AlGaNb₂O₈ [No. 8], +0.5% uniaxial strain along [001] by DFT-PBEsol => V/N 12.1 Å³ per atom
Mn₃FeCo₂Ni₆ [No. 25], -1% biaxial strain in the (001) plane by PET-OMat-S (machine-learned potential) => ΔE vs. the undeformed cell 2.406 meV/atom, average in-plane stress (σxx + σyy)/2 (tensile > 0) -3.411 GPa
SrFeN₂ [No. 64], +1.5% biaxial strain in the (100) plane by DFT-r2SCAN => unit-cell parameter a 5.463 angstrom, cell parameter along the b axis 11.14 angstrom, lattice constant c 7.466 angstrom, ρ 5.015 g/cm^3, ⟨dNN⟩ 1.962 angstrom, min. Fe–1NN distance 1.739 angstrom
In4Al3Sb4As3 [Imm2] by PET-OMat-S (machine-learned potential) => bulk modulus 47 GPa